DFT results

## HfSe2, sheet, two layers, parallel, Se over a deeper Se
PBE0@PBE results
calculated smallest direct gap: 3.060 eV